compound; space group; case; method; remark; result
(101)-oriented tetragonal Zn₂NiSc₃ surface; No. 123; slab thickness = 12.3 Å; r²SCAN; -; theoretical bandgap energy 0.00 eV
(100)-oriented monoclinic AgAu₂Pd₆ surface; No. 12; slab thickness = 8.4 Å; HSE; -; near-Fermi-level density of states (DOS, window half-width ≈ 0.2 eV) 0.719 states/eV per atom
tetragonal MnTa₄Si; No. 124; -; GGA-PBEsol; -; "C33 300.1 GPa; C44 88.68 GPa; ν_H 0.323; speed of sound (longitudinal, polycrystalline) 4.873 km/s; transverse wave speed c_T in a polycrystalline solid 2.494 km/s; θ_D from the mean sound velocity 331.3 K"
Cu2MoTe4; I-4; neutral Te vacancy, 35-atom cell; HSE; -; "theoretical widest band gap in the vicinity of the Fermi level 0.846 eV; theoretical energy separation between the highest filled and lowest empty states 0.846 eV"
orthorhombic Ag₄Pd₂Ni₂Mg; No. 71; -; WC; doubtful: it includes the strain energy of another functional's geometry; energy of mixing ΔE_mix (reference states: MgPd₄Ag₄ and MgNi₄Ag₄, both in space group I4/mmm) 16.53 meV/atom
tetragonal AlNi₅Se₂; No. 139; 2D slab, 3 monolayers; r2SCAN+rVV10; -; theoretical bandgap energy 0.00 eV
tetragonal In₈IrO₈; No. 139; Cd substituting for In (site 2 of 2), 1 out of 16; r²SCAN; -; "near-Fermi-level density of states (DOS, window half-width ≈ 0.4 eV) 0.264 states/eV per atom; spin polarization near the Fermi level -9.32 %; total spin magnetic moment of the cell 0.965 μ_B; maximum local spin moment 0.036 μ_B"
tetragonal AgLi₂AsS₄; No. 121; -; GGA-PBEsol; -; mean atomic volume 20.3 A^3/atom
AuAg2In; I4/mmm; (100) surface, 8.2 Å film; r²SCAN; -; surface energy 0.95 J m-2
(010)-oriented orthorhombic InSc₂N₃ surface; No. 59; slab thickness = 9.1 Å; HSE12; -; IP 4.53 eV
monoclinic Ta₂FeInO₈; No. 8; -; LAK; -; net spin moment 0.42 μB per atom
orthorhombic ordered InSe₀.₅S₀.₅; No. 31; 2D slab, 1 ML; TASK; -; IP 6.43 eV
tetragonal AgRbI₂; No. 119; neutral vacant Rb site, 36-atom simulation cell; r²SCAN; -; "mean radial shift ⟨Δr⟩ of the defect's first neighbours (negative if inward) 0.036 Å; largest displacement of a host atom 0.150 Å"
(001)-oriented cubic cobalt diselenide surface; No. 227; slab thickness = 4.8 Å; HSE; doubtful: it includes the strain energy of another functional's geometry; surface energy 0.73 J m-2
(010)-oriented monoclinic InPt₂Ba₂ surface; No. 15; slab thickness = 12.4 Å; r2SCAN+SOC; doubtful: it includes the strain energy of another functional's geometry; surface energy 0.83 J m-2
Ca3Ag2AuPSb2; Amm2; -; B1WC; doubtful: it includes the strain energy of another functional's geometry; energy of mixing ΔE_mix (reference states: Ca₃Ag₃PSb₂ and Ca₃Au₃PSb₂, both in space group P-62m) -2.157 meV/atom